Computed values

As2 Hf1 O7 [P2₁/c, #14] by r2SCAN → mean electron mass 0.59 m_e
O5 V2 [Pbam, #55] by r2SCAN → mean electron mass 1.20 m_e